According to DFT (r2SCAN), Sc3MgC (space group P63/mmc) has a field gradient Vzz (Sc) of 4.50 ×10²¹ V/m², a field gradient's asymmetry (Sc) of 0.54, a quadrupole coupling size (Sc) of 23.9 MHz, a highest NQR line (Sc) of 4.97 MHz, a field gradient Vzz (Mg) of 0.22 ×10²¹ V/m² and a field gradient's asymmetry (Mg) of 0.00.

According to DFT (r2SCAN), Ru (space group Fm-3m) has a wavelength (dip in reflectance) of 580 nm and a reflectance (dip in reflectance) of 72 %.

At the hybrid DFT (HSE06) level, monoclinic potassium barium lanthanum sulfide KBa2LaS4 (space group P2/m) shows a calculated least direct gap of 2.37 eV and a calculated band gap with spin-orbit coupling of 2.35 eV.

According to r2SCAN+rVV10, La6PtAs2S3 (space group C2/m) has an electrons per atom (filled shells, La 5d) of 2.0, an electrons per atom (filled shells, La 4f) of 0.2, a band centre from the Fermi level (filled shells, La 4f) of -2.58 eV, an electrons per atom (filled shells, Pt 5d) of 8.9, a band centre from the Fermi level (filled shells, Pt 5d) of -3.56 eV and an electrons per atom (filled shells, As 4s) of 1.4.